- CuPtPS<sub>2</sub> [Cmc2<sub>1</sub>]: DFT-LDA E<sub>form</sub> -0.60 eV/atom
- Mg<sub>4</sub>Te<sub>3</sub>Se [P-43m]: DFT (PBEsol) E<sub>form</sub> -0.91 eV/atom
- In<sub>4</sub>P<sub>3</sub>Sb [I-42m]: DFT (PBEsol) E<sub>form</sub> -0.15 eV/atom
- CdSnTeO6 [P312]: MACE-MPA-0 (machine-learned potential) E<sub>form</sub> -1.44 eV/atom
- Ru<sub>2</sub>WNbTa<sub>2</sub> [Cmmm]: HSE06 hybrid DFT E<sub>form</sub> -0.42 eV/atom
- Sn<sub>2</sub>Ge<sub>3</sub> [Imma]: PET-OMAD-S (machine-learned potential) E<sub>form</sub> 0.05 eV/atom
- Hg<sub>4</sub>AuZr [P6/mmm]: HSE06 hybrid DFT E<sub>form</sub> -0.03 eV/atom
- cadmium diarsenide [I4<sub>1</sub>22]: DFT (PBEsol) E<sub>form</sub> -0.04 eV/atom; vs expt.: formation enthalpy = -4.2 kcal/mol (298 K)
- ZrAuIn2 [P4/mmm]: r2SCAN meta-GGA E<sub>form</sub> -0.45 eV/atom
- MnTeF [P3m1]: r2SCAN meta-GGA (remark: not the ground state; doubtful: it includes the strain energy of another functional's geometry) E<sub>form</sub> -1.38 eV/atom
- RhNbZr<sub>2</sub> [P4/mmm]: SCAN E<sub>form</sub> -0.45 eV/atom
- ScPdP [F-43m]: DFT (PBEsol) E<sub>form</sub> -1.08 eV/atom
- Ga4BP5 [R3m]: PET-OMAD-S (machine-learned potential) E<sub>form</sub> -0.26 eV/atom
- Pd<sub>3</sub>IrSc<sub>4</sub> [P4/mmm]: MACE-MPA-0 (machine-learned potential) E<sub>form</sub> -0.94 eV/atom
- GaIn<sub>4</sub>P<sub>4</sub>As [I-4m2]: HSE06 hybrid DFT E<sub>form</sub> -0.35 eV/atom
- ZnMg<sub>3</sub>STe<sub>3</sub> [R3m]: PBEsol+D3(BJ) E<sub>form</sub> -0.75 eV/atom
- Au<sub>2</sub>SiSe<sub>3</sub> [Cc]: r²SCAN+SOC E<sub>form</sub> -0.19 eV/atom
- BeHg4Te5 [I-4]: DFT (PBEsol) E<sub>form</sub> -0.18 eV/atom
- TiNbZrN<sub>3</sub> [P-3m1]: SevenNet-l3i5 (machine-learned potential) E<sub>form</sub> -1.46 eV/atom
- Rh<sub>3</sub>TiSc<sub>2</sub> [Cmmm]: rMS-RPBEl (remark: doubtful: it includes the strain energy of another functional's geometry) E<sub>form</sub> -0.92 eV/atom
- TlGaF6 [R-3]: r²SCAN+D3(BJ)-ATM (remark: doubtful: it includes the strain energy of another functional's geometry) E<sub>form</sub> -2.45 eV/atom
- HfCu4Zn [F-43m]: r2SCAN meta-GGA E<sub>form</sub> -0.16 eV/atom
- CuCoW [Imm2]: HSE06 hybrid DFT E<sub>form</sub> 0.53 eV/atom
- CaSO<sub>2</sub> [Aea2]: r2SCAN meta-GGA E<sub>form</sub> -1.98 eV/atom